Calculated properties

r²SCAN run on hexagonal perovskite Ta₄Ba₅O₁₅ finished: hole mass (harmonic mean over directions) = 1.531 m_e
TASK run on Ga₂In₂BAs₅ (space group I4̄m2, tetragonal) finished: hole mass (harmonic mean over directions) = 0.113 m_e